PBEsol + a Boltzmann size-effect model run on TaIr in Pmma, orthorhombic, single-crystalline, (101) top surface, I ∥ [010], specularity parameter p = 0 at all surfaces (remark: not checked against measurements; its bulk resistivity comes from a calculation that missed its lab check; the lattice has imaginary phonons at 295 K in one or more functionals) finished: thin-film resistivity at 295 K and 5 nm thickness = 30.1 μΩ·cm, thin-film resistivity at 295 K and 10 nm thickness = 27.7 μΩ·cm, thin-film resistivity at 295 K and 20 nm thickness = 26.3 μΩ·cm
r²SCAN + a Boltzmann size-effect model run on ScPtGa in Pnma, orthorhombic, (010) single crystal, in-plane transport perpendicular to [100], fully diffuse surface scattering (p = 0) (remark: not checked against measurements; its bulk resistivity comes from a calculation that missed its lab check) finished: thin-film resistivity at 295 K and 5 nm thickness = 64.2 μΩ·cm, thin-film resistivity at 295 K and 10 nm thickness = 53.2 μΩ·cm, thin-film resistivity at 295 K and 20 nm thickness = 47.2 μΩ·cm